{"compound": "the reaction Cu(hfac)2(g) + 7/3 Al(CH3)3(g) → CuAl2(s) + 1/3 Al(hfac)(CH3)2(g) + CF2CCHCCF(g) + 19/3 CH3F(g) + 10/3 CO(g) + 2/3 HF(g)", "system": "hfac: hexafluoroacetylacetonate", "method": "ωB97M-V with measured sublimation enthalpies and rev-vdW-DF2's formation energy of the solid", "remark": "this method missed its lab check", "enthalpy of reaction at 298 K [eV]": 5.99}
{"compound": "reaction NiCp(NO)(g) + 1/3 Si3H8(g) → NiSi(s) + 2/3 CpH(g) + 1/6 CH2CHCCH(g) + CO(g) + NH3(g)", "method": "ωB97M(2) with measured sublimation enthalpies and rev-vdW-DF2's formation energy of the solid", "remark": "the same calculation in ωB97M-V missed its lab check", "enthalpy of reaction at 298 K [eV]": -2.58}
{"compound": "reaction Ti(CH3)2Cp2(g) + 16 SiH2I2(g) → TiSi2(s) + 2 SiI4(g) + 12 SiI2(g) + 12 CH4(g)", "method": "ωB97M-V with measured sublimation enthalpies and rev-vdW-DF2's formation energy of the solid", "remark": "this method missed its lab check", "enthalpy of reaction at 298 K [eV]": 4.39}
{"compound": "the reaction Mo(CH2CHCH2)Cp(CO)2(g) + 7 H2(g) → Mo(s) + CH2CCH2(g) + 2 CO(g) + 5 CH4(g)", "method": "ωB97M-V with measured sublimation enthalpies", "remark": "this method missed its lab check", "enthalpy of reaction at 298 K [eV]": -3.47}
{"compound": "reaction 1/2 [Cu(Me-amd)]2(g) + 1/2 H2(g) → Cu(s) + HMe-amd(g)", "system": "HMe-amd: N,N'-dimethylacetamidine, Me-amd: N,N'-dimethylacetamidinate", "method": "CCSD(T) with measured sublimation enthalpies", "enthalpy of reaction at 298 K [eV]": -0.18}
{"compound": "the reaction Ru(cymene)(chd)(g) + 5 CH3CH2OH(g) → Ru(s) + 5 CH3CHO(g) + 8 C2H4(g)", "system": "chd: 1,3-cyclohexadiene, cymene: p-cymene", "method": "CCSD(T) with measured sublimation enthalpies", "enthalpy of reaction at 298 K [eV]": 6.69}
{"compound": "reaction 1/2 [CoCl2]2(g) + 1/3 B2H6(g) → Co(s) + 2/3 BCl3(g) + H2(g)", "method": "ωB97M(2) with measured sublimation enthalpies", "remark": "the same calculation in ωB97M-V missed its lab check", "enthalpy of reaction at 298 K [eV]": -1.10}
{"compound": "reaction MoI₄(g) + 4 SiH₄(g) → MoSi₂(s) + 2 SiI₂(g) + 8 H₂(g)", "method": "ωB97M(2) with measured sublimation enthalpies and rev-vdW-DF2's formation energy of the solid", "remark": "the same calculation in ωB97M-V missed its lab check", "enthalpy of reaction at 298 K [eV]": -1.11}
{"compound": "reaction 1/2 [ScCl3]2(g) + 12 Al(CH3)2Cl(g) → Al3Sc(s) + 6 Al(CH3)Cl2(g) + 3 AlCl(g) + 18 CH3(g)", "method": "CCSD(T) with measured sublimation enthalpies and rev-vdW-DF2's formation energy of the solid", "enthalpy of reaction at 298 K [eV]": 36.26}
{"compound": "reaction RuCp2(g) + 5/2 AlH(CH3)2(g) → RuAl(s) + 3/2 Al(CH3)3(g) + 7/2 CH3CCH(g)", "method": "ωB97M(2) with measured sublimation enthalpies and rev-vdW-DF2's formation energy of the solid", "remark": "the same calculation in ωB97M-V missed its lab check", "enthalpy of reaction at 298 K [eV]": 2.68}
{"compound": "reaction Pt(CH3)2(cod)(g) + 2 HCHO(g) → Pt(s) + 5 C2H2(g) + 2 CO(g) + 6 H2(g)", "system": "cod: 1,5-cyclooctadiene", "method": "ωB97M-V with measured sublimation enthalpies", "remark": "this method missed its lab check", "enthalpy of reaction at 298 K [eV]": 10.73}
{"compound": "gas–solid reaction W(C₆H₆)₂(g) + 3 H₂(g) -> W(s) + C₆H₆(g) + 3 C₂H₄(g)", "method": "CCSD(T) with measured sublimation enthalpies", "enthalpy of reaction at 298 K [eV]": -1.53}